Calculated properties

alpha-GaN, Ca incorporated on the Ga sublattice (CaGa), 1 of 18 replaced; PET-OMat-S (machine-learned potential); substitutional energy: 1.06 eV
ZrSnS2Se2 [P-3m1], Hf substituting for Sn, 1 in 4; LDA; substitutional energy: -2.87 eV
B3 MgTe, Cl incorporated on the Te sublattice (ClTe), 1 of 16 replaced; BLYP (remark: doubtful: it includes the strain energy of another functional's geometry); substitutional energy: 0.83 eV
LaMg9Sc2 [C2/m], Zr incorporated on the Sc sublattice (ZrSc), 1 of 6 replaced; LDA (remark: doubtful: it includes the strain energy of another functional's geometry); substitutional energy: 0.55 eV
C5GeSi5Sn [Pm], Bi incorporated on the Sn sublattice (BiSn), 1 of 4 replaced; PBEsol; substitutional energy: 2.39 eV
Ag4Zn [C2/m], Li incorporated on the Ag sublattice (LiAg) (next to 8 Ag and 4 Zn), 1 of 28 replaced; r²SCAN; substitutional energy: -0.46 eV
Ag2GeHgSTe3 [Cm], Cl incorporated on the S sublattice (ClS), 1 of 4 replaced; LDA (remark: doubtful: it includes the strain energy of another functional's geometry); substitutional energy: 0.05 eV
rhombohedral BaBiO3 [R-3], Cu substituting for Bi (site 2 of 2), 1 in 6; r²SCAN; substitutional energy: 1.92 eV
BaO12Sr3Zr4 [Pm], La incorporated on the Zr sublattice (LaZr) (site 1 of 2), 1 of 8 replaced; optPBE-vdW (remark: doubtful: it includes the strain energy of another functional's geometry); substitutional energy: 3.98 eV
GeTa2 [Pnma], Al incorporated on the Ge sublattice (AlGe), 1 of 8 replaced; r2SCAN+SOC (remark: doubtful: it includes the strain energy of another functional's geometry); substitutional energy: 0.42 eV
cubic Laves phase Al2U, Sc incorporated on the U sublattice (ScU), 1 of 8 replaced; LDA (remark: doubtful: it includes the strain energy of another functional's geometry); substitutional energy: -1.13 eV
GePt2 [I4/mmm], Bi incorporated on the Ge sublattice (BiGe), 1 of 8 replaced; PBEsol; substitutional energy: 1.83 eV
P4Zr7 [P-1], S incorporated on the P sublattice (SP) (site 4 of 4), 1 of 16 replaced; r²SCAN; substitutional energy: -0.04 eV
Ag3Pt [P-6m2], Pd incorporated on the Pt sublattice (PdPt), 1 of 9 replaced; r2SCAN+rVV10 (remark: doubtful: it includes the strain energy of another functional's geometry); substitutional energy: 0.01 eV
ZrNi12 [C2/m], Cu substituting for Ni (12-fold site), 1 in 24; MACE-MPA-0 (machine-learned potential); substitutional energy: 0.13 eV
Se2Te4Zr3 [P-3m1], Cl incorporated on the Se sublattice (ClSe), 1 of 8 replaced; r²SCAN (remark: doubtful: it includes the strain energy of another functional's geometry); substitutional energy: -0.29 eV
AgLaYZn [F-43m], Ni incorporated on the Ag sublattice (NiAg), 1 of 8 replaced; r2SCAN+rVV10 (remark: doubtful: it includes the strain energy of another functional's geometry); substitutional energy: 0.11 eV
AgCo2S4 [I4_1/amd], Pb incorporated on the Ag sublattice (PbAg), 1 of 4 replaced; PET-OMat-S (machine-learned potential); substitutional energy: -0.11 eV
Al3As2GaP2 [P-4m2], Sn incorporated on the Al sublattice (SnAl) (next to 4 As), 1 of 12 replaced; TPSS (remark: doubtful: it includes the strain energy of another functional's geometry); substitutional energy: 1.76 eV
Au3Ga2Pd3 [P-62m], Ni incorporated on the Pd sublattice (NiPd), 1 of 9 replaced; r²SCAN; substitutional energy: 0.76 eV
Ti2Ga [I4/mmm], Al substituting for Ga, 1 in 9; PBEsol; substitutional energy: 0.35 eV
Nb5PtRu6 [C2/m], Zr incorporated on the Nb sublattice (ZrNb) (site 3 of 3), 1 of 10 replaced; r²SCAN; substitutional energy: -0.73 eV
CaNbPd6 [P4/mmm], La incorporated on the Ca sublattice (LaCa), 1 of 4 replaced; LDA (remark: doubtful: it includes the strain energy of another functional's geometry); substitutional energy: -0.85 eV
SrIrZn2 [R3m], La substituting for Sr, 1 in 8; r²SCAN; substitutional energy: -0.63 eV